Simulation summary

dissociative attachment process e + MoO(OH) → O⁻ + Mo(OH) in the gas phase by ωB97M-V//ωB97X-D3(BJ) (remark: not checked against measurements; unsure, as CCSD(T) disagrees) → thermodynamic threshold (T = 0 K) 5.03 eV
gas-phase DEA reaction TiF2Cl + e⁻ → TiF2⁻ + Cl by ωB97M-V//ωB97X-D3(BJ) (remark: not checked against measurements) → thermodynamic threshold (T = 0 K) 3.68 eV
gas-phase dissociative electron attachment e⁻ + HNsBu2 → CH3CHNHCH(CH3)CH2CH3⁻ + C2H5, parent molecule: di-sec-butylamine by ωB97M-V//ωB97X-D3(BJ) (remark: not checked against measurements) → thermodynamic threshold (T = 0 K) 3.67 eV
electron-impact ion-pair formation from gas-phase SeO2F2 giving rearranged SeO2F⁺ and F⁻ by B2GP-PLYP-D3(BJ)//ωB97X-D3(BJ) (remark: not checked against measurements) → thermodynamic threshold (T = 0 K) 10.81 eV
reaction Fe(NO)(g) + e⁻ → Fe⁺(g) + NO⁻(g) + e⁻ by CCSD(T)//ωB97X-D3(BJ) (remark: not checked against measurements; a ground state's spin is unsure) → thermodynamic threshold (T = 0 K) 8.71 eV
gas-phase dissociative ionization e⁻ + SiCl2(PMe3) → SiCl(PMe3) + Cl⁺ + 2 e⁻ by r2SCAN-D4//ωB97X-D3(BJ) (remark: not checked against measurements) → thermodynamic threshold (T = 0 K) 17.16 eV
dissociative attachment process e + Hf(SiCl3)Cl3 → Cl⁻ + Hf(SiCl3)Cl2 in the gas phase by r2SCAN-D4//ωB97X-D3(BJ) (remark: not checked against measurements) → thermodynamic threshold (T = 0 K) 1.90 eV
gas-phase dissociative ionization e⁻ + NiCp(allyl) → NiCp⁺ + allyl + 2 e⁻ by ωB97M-V//ωB97X-D3(BJ) (remark: not checked against measurements; the double hybrid and the other functionals disagree) → thermodynamic threshold (T = 0 K) 9.74 eV
gas-phase electron-impact dissociative ionization e + TaHF → TaF⁺ + H + 2e by ωB97M-V//ωB97X-D3(BJ) (remark: not checked against measurements; a ground state's spin is unsure) → thermodynamic threshold (T = 0 K) 10.43 eV
the gas-phase ion-pair formation e⁻ + TiCl3(SMe) → TiCl3⁻ + SMe⁺ + e⁻ by B2GP-PLYP-D3(BJ)//ωB97X-D3(BJ) (remark: not checked against measurements) → thermodynamic threshold (T = 0 K) 10.08 eV
gas-phase ion-pair formation e⁻ + SiH2Me2 → SiH2Me⁺ + CH3⁻ + e⁻ by PBE0-D3(BJ)//ωB97X-D3(BJ) (remark: not checked against measurements) → thermodynamic threshold (T = 0 K) 11.19 eV
gas-phase dissociative ionization e⁻ + Mo(EtCp)H2 → MoH2 + EtCp⁺ + 2 e⁻ by B2GP-PLYP-D3(BJ)//ωB97X-D3(BJ) (remark: not checked against measurements; a ground state's spin is unsure) → thermodynamic threshold (T = 0 K) 11.47 eV
gas-phase dissociative ionization e⁻ + TaCl4(OtBu) → TaCl4 + OtBu⁺ (rearranged) + 2 e⁻ by ωB97M-V//ωB97X-D3(BJ) (remark: not checked against measurements) → thermodynamic threshold (T = 0 K) 10.04 eV
the gas-phase dissociative electron attachment e⁻ + POCl3 → PCl3 + O⁻ by B2GP-PLYP-D3(BJ)//ωB97X-D3(BJ) (remark: not checked against measurements) → thermodynamic threshold (T = 0 K) 3.82 eV
gas-phase dissociative electron attachment e⁻ + MoO2Cl(OEt) → MoO2(OEt) + Cl⁻ by CCSD(T)//ωB97X-D3(BJ) (remark: not checked against measurements; some of this molecule's thresholds have a large triples correction) → thermodynamic threshold (T = 0 K) 0.76 eV
the gas-phase ion-pair formation e⁻ + ScCl2(OMe) → ScCl2⁻ + OCH3⁺ (rearranged) + e⁻ by B2GP-PLYP-D3(BJ)//ωB97X-D3(BJ) (remark: not checked against measurements) → thermodynamic threshold (T = 0 K) 10.85 eV
gas-phase dissociative ionization e⁻ + Ru(Me-amd)2(CO) → Ru(Me-amd)2 + CO⁺ + 2 e⁻, Me-amd: N,N'-dimethylacetamidinato by ωB97M-V//ωB97X-D3(BJ) (remark: not checked against measurements) → thermodynamic threshold (T = 0 K) 15.67 eV
process e⁻ + SnH2(SiH3) → SnH2⁻ + SiH3 (DEA, gas phase) by r2SCAN-D4//ωB97X-D3(BJ) (remark: not checked against measurements) → thermodynamic threshold (T = 0 K) 0.43 eV
gas-phase DEA channel Ge(OH)4 + e⁻ → Ge(OH)3 + OH⁻ by ωB97M-V//ωB97X-D3(BJ) (remark: not checked against measurements) → thermodynamic threshold (T = 0 K) 2.71 eV
gas-phase ion-pair formation e⁻ + Ru(CO)4(NCMe) → Ru(CO)4⁻ + MeCN⁺ + e⁻, NCMe: acetonitrile by ωB97M-V//ωB97X-D3(BJ) (remark: not checked against measurements) → thermodynamic threshold (T = 0 K) 10.99 eV
gas-phase electron-impact dissociative ionization e + WCl5(NH2) → WCl4(NH2)⁺ + Cl + 2e by PBE0-D3(BJ)//ωB97X-D3(BJ) (remark: not checked against measurements) → thermodynamic threshold (T = 0 K) 10.23 eV
gas-phase dipolar dissociation e⁻ + GaH2(PH3) → GaH2⁻ + PH3⁺ + e⁻ by PBE0-D3(BJ)//ωB97X-D3(BJ) (remark: not checked against measurements) → thermodynamic threshold (T = 0 K) 9.15 eV
gas-phase dissociative ionization e⁻ + SnMe3Cl → SnMe3 + Cl⁺ + 2 e⁻ by PBE0-D3(BJ)//ωB97X-D3(BJ) (remark: not checked against measurements) → thermodynamic threshold (T = 0 K) 17.20 eV
gas-phase DEA reaction PbF4 + e⁻ → PbF3⁻ + F by r2SCAN-D4//ωB97X-D3(BJ) (remark: not checked against measurements) → thermodynamic threshold (T = 0 K) -1.83 eV